{"compound": "CuInAl4S8", "space_group": "R3m, no. 160", "system": "at 600 K", "method": "r²SCAN", "lattice thermal conductivity [W/(m K)]": 2.4, "isotopically pure lattice thermal conductivity [W/(m K)]": 2.4, "lattice thermal conductivity in 100 nm grains [W/(m K)]": 1.8, "lattice thermal diffusivity [mm²/s]": 1.1, "isochoric heat capacity [MJ/(m³ K)]": 2.16, "heat capacity weighted anharmonic linewidth percent of frequency": 4.7}